AuS2Cl2 in P-1
functional: r²SCAN+rVV10 shifted to the HSE06 gap
refractive index n (λ = 589 nm): 2.36

Mg3MnO4 in Cmmm
functional: r²SCAN + spin-orbit coupling
μ_orb of Mn (spins ∥ b): 0.002 Bohr magnetons
orbital magnetic moment of manganese with spins along the a axis: 0.003 Bohr magnetons

Bi2MnPdO6 in R3
functional: r²SCAN + spin-orbit coupling
Mn orbital moment for magnetization along [0.25 0.39 1]: -0.009 Bohr magnetons
Pd orbital moment for magnetization along [0.25 0.39 1]: 0.004 Bohr magnetons
Mn orbital moment for magnetization along [0 1 −0.04]: -0.007 Bohr magnetons
Pd orbital moment for magnetization along [0 1 −0.04]: 0.000 Bohr magnetons

V3Cr2Fe in P4/mmm
functional: r²SCAN + spin-orbit coupling
Cr orbital moment for magnetization along the c axis: -0.006 Bohr magnetons
Fe orbital moment for magnetization along the c axis: 0.040 Bohr magnetons
orbital magnetic moment of chromium with spins along the a axis: -0.005 Bohr magnetons
orbital magnetic moment of iron with spins along the a axis: 0.039 Bohr magnetons

CrIrPd2 in P4/mmm, 193Ir Mössbauer spectrum
functional: DFT-r2SCAN
quadrupole splitting ΔE_Q of Ir: -0.53 mm/s
EFG tensor eigenvalue V_zz for Ir: -3.44 ×10²¹ V/m²
quadrupole asymmetry parameter for iridium: 0.00

HfPd6Au in P4/mmm
functional: DFT-r2SCAN
Au NQCC (absolute value): 22.4 MHz
highest-frequency Au NQR line: 11.2 MHz

hafnium silicon selenide (HfSiSe) in P4/nmm, mobile electrons
functional: HSE06 + spin-orbit coupling
S (900 K, doping 1e+18 cm⁻³): -2 μV/K
S (900 K, doping 1e+19 cm⁻³): -2 μV/K
S (900 K, doping 1e+21 cm⁻³): -4 μV/K

junction between GaN and InxAl1−xN (x = 0.25), strained to ZnO (0001)
functional: HSE06 + spin-orbit coupling
remark: the electron barrier from the first layer into the second missed its lab check
E_c(In0.25Al0.75N) - E_c(GaN): 0.117 eV

scheelite-type calcium selenate, native calcium interstitial
functional: r²SCAN with HSE06 band edges
remark: further charges may be stable
ZPL position for hole capture by a center of charge 0: 3.32 eV
Franck-Condon shift d_FC for capture of a hole by a center of charge 0: 1.41 eV
average phonon energy for hole capture in charge state 0: 42 meV
lower limit on the Huang–Rhys factor for hole capture by a center of charge 0: 33.8
classical barrier for nonradiative hole capture in charge state 0: 0.64 eV
emission peak energy for radiative hole capture in charge state 0: 1.90 eV

Bi2Ge3Te6 in R3m
functional: HSE06 + spin-orbit coupling
S_undoped(900 K): -22 μV/K

P3221 SiO2(10-10) on R-3m Sr2NBr(10-14)
functional: r²SCAN+rVV10
shortest interatomic distance across the interface: 1.67 Å

Ba2Pt4Ga3Sn in P-4m2
functional: DFT-r2SCAN
C44: 26.6 GPa
C66: 6.7 GPa

SrIr4Sn6 in I-42m
functional: DFT-r2SCAN
EFG tensor eigenvalue V_zz for Ir: 7.82 ×10²¹ V/m²
quadrupole asymmetry parameter for iridium: 0.66

AgMg(110) on Mo2C(101) (ζ-Fe2N structure)
functional: r²SCAN+rVV10
work of separation W_sep: 2.34 J/m2
interfacial work of adhesion (bounded above by 2γ of the metal): 2.18 J/m2
Young's contact angle: 0 °

Tl3BO3 in P63/m, at 300 K
functional: DFT-r2SCAN
phonon thermal conductivity parallel to c: 1.3 W/m-K

LaFe2Si2 in I4/mmm
functional: r²SCAN + spin-orbit coupling
μ_orb of Fe (spins ∥ [1 −1 0]): 0.068 Bohr magnetons
μ_orb of Fe (spins ∥ [110]): 0.059 Bohr magnetons

CuPdCl4 in P-1
functional: r²SCAN+rVV10
effective electron mass at 3° to the c direction: 7.7 m_0
electron effective mass m_e* at 15° to [110]: 10 m_0

cubic zirconium oxysulfide, niobium at the zirconium position, Δμ at the growth limit of lowest defect ΔH_f
functional: r²SCAN with HSE06 band edges
defect formation energy of the +1 charge state for E_F at the valence band edge: -1.03 eV
defect formation energy of the 0 charge state for E_F at the valence band edge: 1.29 eV
defect formation energy of the -1 charge state for E_F at the valence band edge: 3.96 eV

Pnma CaH2(001) on Fd-3m C(110)
functional: r²SCAN+rVV10 with HSE06 band edges
remark: this method missed its lab check
E_v(CaH2) - E_v(C): -0.31 eV
E_c(CaH2) - E_c(C): -1.55 eV

Si in Ia-3, at 300 K
functional: DFT-r2SCAN
frequency at 50% cumulative lattice thermal conductivity: 90 1/cm
frequency at 90% cumulative lattice thermal conductivity: 221 1/cm

Pd5Pt2Ag2 in P-1
functional: DFT-r2SCAN
EFG tensor eigenvalue V_zz for Pt: -3.68 ×10²¹ V/m²
quadrupole asymmetry parameter for platinum: 0.20

Ac4RhIr2 in C2/m
functional: DFT-r2SCAN
EFG tensor eigenvalue V_zz for Ir: -16.8 ×10²¹ V/m²
quadrupole asymmetry parameter for iridium: 0.07
Ir NQCC (absolute value): 332 MHz
highest-frequency Ir NQR line: 166 MHz

RuIr2Cu in P4/mmm, iridium-193 Mössbauer spectra
functional: DFT-r2SCAN
quadrupole splitting ΔE_Q of Ir: 1.55 mm/s
EFG tensor eigenvalue V_zz for Ir: 10.1 ×10²¹ V/m²
quadrupole asymmetry parameter for iridium: 0.00

WMnIr2 in I4/mmm
functional: DFT-r2SCAN
Ir NQCC (absolute value): 54.0 MHz
highest-frequency Ir NQR line: 27.0 MHz